When a neutral vacant tantalum site (next to 6 Ru and 8 Ta) in RuTa₂ (Cmcm) (36-atom cell) is calculated with DFT-HSE06, the density of states within about 0.4 eV of the Fermi level is 0.391 states/eV per atom.
We ran DFT-r2SCAN on Sn₃CoFe₂ (Cmmm) and found that its density of states within about 0.4 eV of the Fermi level is 0.623 states/eV per atom, its spin polarisation near the Fermi level is -33.75 % and its largest spin moment on one atom is 2.688 μB.
When Tl2TcF6 (P-3m1) is calculated with DFT (LDA) (remark: doubtful: the average over energy may be far from the value at the Fermi level itself, and can even change the other way), the density of states within about 0.4 eV of the Fermi level is 0.918 states/eV per atom.
When Zr₂HfO (C2/c) is calculated with DFT-r2SCAN, the density of states within about 0.4 eV of the Fermi level is 0.480 states/eV per atom and the energy of mixing from Zr3O and Hf3O in the R-3c structure is 4.034 meV/atom.
When Nb₂Ta₆CN₃ (P2/m) is calculated with DFT-r2SCAN, the density of states within about 0.4 eV of the Fermi level is 0.399 states/eV per atom.
When antimony at the tellurium position (site 2 of 3) in Pt₃VSe₅Te₃ (P3m1) (1 in 9) is calculated with rVV10, the density of states within about 0.4 eV of the Fermi level is 0.450 states/eV per atom, the spin polarisation near the Fermi level is 43.70 %, the net spin moment of the cell is 4.632 μB and the largest spin moment on one atom is 1.696 μB.
When manganese at the iridium position in Ir₃Ca₅O₁₂ (P6̄2m) (1 in 6) is calculated with DFT-PBEsol (remark: doubtful: the cells may be in different spin or electronic states, so their differences needn't come from the stated change), the density of states within about 0.4 eV of the Fermi level is 0.351 states/eV per atom.
We ran DFT-r2SCAN on zirconium at the niobium position in NbHf₂Sb (P4/mmm) (1 in 8) and found that its density of states within about 0.4 eV of the Fermi level is 0.649 states/eV per atom.
We ran DFT (LDA) on calcium at the rhodium position in RhTi₂ (I4/mmm) (11.1% Ca) and found that its density of states within about 0.4 eV of the Fermi level is 0.870 states/eV per atom.
When Co₂Pt₂SiGe (P4mm) is calculated with DFT-r2SCAN, the density of states within about 0.4 eV of the Fermi level is 0.555 states/eV per atom, the spin polarisation near the Fermi level is -66.84 % and the largest spin moment on one atom is 1.010 μB.
When W₄Ta₂CN₅ (P3m1) is calculated with vdW-DF2, the density of states within about 0.4 eV of the Fermi level is 0.386 states/eV per atom.
We ran DFT-HSE06 on InAuLu (P31m) and found that its density of states within about 0.4 eV of the Fermi level is 0.253 states/eV per atom.
We ran DFT-PBEsol on neutral antisite indium on the copper sublattice in Sn₄In₂CuAu (P3m1) (32-atom cell) (remark: doubtful: the cell, or its vacuum, may be too small for this result) and found that its density of states within about 0.4 eV of the Fermi level is 0.416 states/eV per atom.
When Cd substituting for In (8-fold site) in Ca3Zn8In3 (C2/m) (1 in 6) is calculated with DFT-HSE06, the density of states within about 0.4 eV of the Fermi level is 0.320 states/eV per atom.
When a neutral vacant zinc site in ZnAgMn (P4/nmm) (24-atom cell) is calculated with HISS, the density of states within about 0.4 eV of the Fermi level is 0.275 states/eV per atom, the spin polarisation near the Fermi level is -23.95 %, the net spin moment of the cell is 30.23 μB and the largest spin moment on one atom is 3.917 μB.
When cadmium at the indium position (3-fold site) in In₂S (R3̄m) (1 in 16) is calculated with optB88-vdW, the density of states within about 0.4 eV of the Fermi level is 0.295 states/eV per atom.
When silicon at the carbon position in NbTi₄C₄ (I4/m) (1 in 16) is calculated with DFT-HSE06, the density of states within about 0.4 eV of the Fermi level is 0.294 states/eV per atom.
When niobium at the scandium position (next to 4 In and 8 Sc) in GaInSc₆ (P4/mmm) (1 in 24) is calculated with optB88-vdW, the density of states within about 0.4 eV of the Fermi level is 1.331 states/eV per atom.
We ran DFT-HSE06 on Sn₂Ge₅C (Pm) and found that its density of states within about 0.4 eV of the Fermi level is 0.086 states/eV per atom.
When a neutral boron interstitial defect in TiHf₅N₆ (R32) (48-atom cell) is calculated with HISS, the density of states within about 0.4 eV of the Fermi level is 0.211 states/eV per atom.
When bismuth at the tantalum position in MoNbTa₂Se₈ (P6̄m2) (16.7% Bi) is calculated with SG4, the density of states within about 0.4 eV of the Fermi level is 0.494 states/eV per atom.
When a neutral nitrogen interstitial defect in AuBe₁₂ (I4/mmm) (52-atom cell) is calculated with v2-sregTM, the density of states within about 0.4 eV of the Fermi level is 0.203 states/eV per atom.
When selenium at the phosphorus position in B8 AlP (1 in 18) is calculated with r²SCAN+D3(BJ) (remark: doubtful), the density of states within about 0.4 eV of the Fermi level is 0.059 states/eV per atom.
We ran DFT-PBEsol on neutral antisite rhodium on the hafnium sublattice in RhMnTiHf (P4mm) (32-atom cell) and found that its density of states within about 0.4 eV of the Fermi level is 0.662 states/eV per atom.
When Ni₅Ru₂Ge₂Si₂ (P3m1) is calculated with MS-PBEl, the density of states within about 0.4 eV of the Fermi level is 0.564 states/eV per atom.
We ran TM on Ta2S3 (P6322) and found that its density of states within about 0.4 eV of the Fermi level is 0.451 states/eV per atom.
When copper at the nickel position in L21 AlNi₂V (1 in 16) is calculated with optB88-vdW, the density of states within about 0.4 eV of the Fermi level is 1.018 states/eV per atom.
When silver at the antimony position in Bi₂Hf₄SbP (P3̄m1) (1 in 4) is calculated with SOGGA, the density of states within about 0.4 eV of the Fermi level is 0.443 states/eV per atom.
We ran DFT-PBEsol on InFe₄Ti (F4̄3m) (remark: doubtful) and found that its density of states within about 0.4 eV of the Fermi level is 0.790 states/eV per atom, its spin polarisation near the Fermi level is -3.74 % and its largest spin moment on one atom is 1.723 μB.
We ran EV93 on a neutral vacant gallium site (13-fold site) in Ga₄Pd₂RhBa (R3̄m) (32-atom cell) and found that its density of states within about 0.4 eV of the Fermi level is 0.446 states/eV per atom.
We ran DFT-PBEsol on Ni substituting for Cu (next to 8 Al and 3 Co) in IrCoCu2Al6 (P3m1) (12.5% Ni) and found that its density of states within about 0.4 eV of the Fermi level is 0.312 states/eV per atom.
We ran DFT-HSE06 on Ge substituting for In in Ni6In2N (Fm-3m) (1 in 8) and found that its density of states within about 0.4 eV of the Fermi level is 0.325 states/eV per atom.